DFT results

| Crystal | Space group | Functional | Calculated lowest direct bandgap [eV] |
|---|---|---|---|
| Pd2SeS3 | P21 | HSE06 hybrid DFT | 1.61 |